First-principles data

crystal, space group, case, functional, remark, result
α-cristobalite SiO2(101) with 4.9 single silanols per nm², -, "N atom (in C2H9N2Si; bonded to 2 H and N; accepting an H bond from O, donating an H bond to O) of the adsorbed product of the step O-SiMe2(NMe2)* + N2H4 → O-SiMe2(NHNH2)* + HNMe2 (earlier: SiMe2(NMe2)2 binds at O-H and loses NMe2 as HNMe2), coverage 0.61 per nm²", r2SCAN on r2SCAN+rVV10 geometries, the product may have lower forms, N Bader charge (ground state) -0.82 e; Bader charge of N with the core hole (hole charge included) -0.95 e; Bader electrons gained by the adsorbate upon core-hole creation (overestimates the charge transfer) 0.12
tetragonal rutile tin dioxide, -, "Al-for-Sn substitution (Al_Sn), charge 0, spin 1/2, about C2v symmetry, nucleus: Al with 6 O at 1.85 to 2.12 Å, part of the defect, 2.12 Å from the atom with the most spin", r2SCAN on HSE06 geometries, the isotropic part lacks core polarization, ²⁷Al Fermi contact coupling A_iso -13.0 MHz; ²⁷Al anisotropic hyperfine constant b (A∥ = a + 2b) 0.54 MHz
cleavage of the Si-Si bond in the Si model cluster SiH(SiH3)2-SiH3 by HO2⁻ in aqueous solution with retention of the anion's O-O bond, -, "3 added explicit waters, c(etchant) = 1 mol/L, along the associative path", ωB97M-V/C-PCM//B3LYP-D4, this method missed its lab check, "free energy of activation ΔG_act (25 °C, max. rise from reactants or any prior minimum) 78.8 kJ mol⁻¹; log10 of the Eyring rate constant per bond (s⁻¹) at 25 °C and 1 M etchant -1.0"
AlH(CH3)2 adsorbed on the Cu-precovered Al-terminated θ-CuAl2(001) surface (21.9 Cu atoms/nm²), -, lateral cell area: 1.46 nm², rev-vdW-DF2, the surface itself rearranges; the layer rearranges into a lower form than its reference; it may split as it lands; the layer has a lower arrangement that the search missed; the layer is metastable, minimum bond length from adsorbed-species aluminum to surface copper 2.51 Å; minimum bond length from adsorbed-species carbon to surface copper 2.21 Å; minimum bond length from adsorbed-species hydrogen to surface copper 1.63 Å; longest Al-C bond length in the adsorbate 2.06 Å; adsorbate Al–H bond length 1.75 Å
"β-Si3N4(0001) (OH: 6.0 nm⁻², NH: 6.0 nm⁻²)", -, "etch step (*N)2SiF2 + HF(g) + NH3(g) → (*N)SiF3 + *NH + NH3(g) (HF breaking the Si-N back bond, with NH3 as the proton's relay; once the site has reacted with 1 HF; the site also has a dative bond to *NH2), 1.50 nm² slab model", r2SCAN+rVV10, "this method missed its lab check on barriers; a higher saddle may lie on the way; a lower path may exist; the saddle covers only a later part of the step; the surface is metastable, as it has a lower form", ΔETS vs. isolated reactants -0.15 eV
"In-Ga-Zn oxide (amorphous, 2:1:1 metal atomic ratio)", -, "Ga atom (with a share of the trapped electrons; neighbours O at 1.84, 1.96 and 2.04 Å; nearest metal In at 2.66 Å; 1.62 Å from the defect) at an O vacancy holding one H (charge -1; as H on metal; the missing O was bonded to 3 In and 1 Zn; nearest metals Ga at 1.6 Å, In at 1.7 Å, In at 2.4 Å, Zn at 3.0 Å and In at 3.6 Å)", DFT-r2SCAN, "a learned potential made the glass; metals trap two of the electrons, and in HSE06 such forms are almost never as stable as charge +1", "change in atomic-sphere s occupancy Δns (same atom, with the defect minus without) 0.13"
CH3C(CH2)OH adsorbed on the Al/Rh termination of RhAl(110), -, -, r2SCAN+rVV10//rev-vdW-DF2, the same calculation in rev-vdW-DF2 missed its lab check, "surface binding energy of the adsorbate, Eb (negative if bound) -1.29 eV; formation energy relative to CH4(g), H2O(g) and H2(g) 2.44 eV"
α-Al2O3, R-3c, "Mg on Al's site, charge +1, spin 1, about C1 symmetry, nucleus: Al with 6 O at 1.82 to 1.98 Å, 1.87 Å from the atom with the most spin", PBEsol on HSE06 geometries, the isotropic part lacks core polarization, ²⁷Al Fermi contact coupling A_iso -8.10 MHz; ²⁷Al anisotropic hyperfine constant b (A∥ = a + 2b) 0.23 MHz
Ga3 Pd5, "Pbam, #55", "geometry optimized at the r²SCAN level, axis convention c < a < b", r2SCAN with spin–orbit coupling, -, "ballistic-limit conductance per cross-sectional area, current crossing the (001) plane 0.461 ×10¹⁵ S/m²; ballistic-limit conductance per cross-sectional area, current crossing the (100) plane 0.400 ×10¹⁵ S/m²; ballistic-limit conductance per cross-sectional area, current crossing the (010) plane 0.379 ×10¹⁵ S/m²; ballistic-limit conductance per cross-sectional area, current crossing the (110) plane 0.391 ×10¹⁵ S/m²; ballistic-limit conductance per cross-sectional area, current crossing the (101) plane 0.447 ×10¹⁵ S/m²; ballistic-limit conductance per cross-sectional area, current crossing the (011) plane 0.460 ×10¹⁵ S/m²"
gas-phase reaction SiCl3(CH2CH2CH3) + cyclo[OSiH2OSiH2OSiH2] → SiCl2(CH2CH2CH3)(OSiH2OSiH2OSiH2Cl), -, second reactant: a molecular model of a siloxane ring of three Si; surface modeled: silica, ωB97X-D3(BJ), -, reaction-centre Si charge in the product by Hirshfeld partitioning 0.43 e
"F-covered Ru(0001) at a coverage of 11.9 F atoms/nm², starting from the clean surface", -, "reaction 1/2 F2(g) → F(surface), A = 0.76 nm² per surface cell", RPBE//r2SCAN+rVV10, r2SCAN+rVV10 missed its lab check, mean differential reaction energy over the range from zero to this coverage -2.54 eV; mean reaction energy between 7.9 nm⁻² and this coverage -2.26 eV
reaction MoHCp(CO)2* → MoHCp(CO)* + CO* on Mo(110), -, -, harmonic transition-state theory on optB88-vdW//rev-vdW-DF2, the same calculation in rev-vdW-DF2 missed its lab check on barriers, "log10 of the forward rate coefficient in s⁻¹ at 200 °C 8.7; log10 of the forward rate coefficient in s⁻¹ at 300 °C 9.5; log10 of the forward rate coefficient in s⁻¹ at 400 °C 10.0; 300 °C reverse rate constant per site at unit coverages, log10(k/s⁻¹) 10.2"
the gas-phase reaction Al(N(CH3)2)Br2 → Al(CH3NCH2)Br2 + H, -, -, RPBE//PBE0-D3(BJ), not checked against measurements, ΔrH(298 K) 353.4 kJ mol⁻¹
gas-phase dissociative ionization e⁻ + Zr(MeCp)2(OMe) → Zr(MeCp)2 + OCH3⁺ (rearranged) + 2 e⁻, -, -, r2SCAN-D4//ωB97X-D3(BJ), not checked against measurements, minimum energy thermochemically required for the reaction at 0 K 12.07 eV
gaseous TaCl4I, -, name: tetrachloroiodotantalum, ωB97X-D3(BJ), -, zero-point energy 0.165 eV; lowest harmonic frequency 50 cm⁻¹; highest harmonic frequency ω_max 421 cm⁻¹
4H-silicon carbide, -, "vacancy-assisted diffusion of substitutional N on C sites, path: the lowest for long-range travel within one plane, charge +2", DFT-r2SCAN, the pair may not be bound; not checked against measurements, migration barrier Em 4.36 eV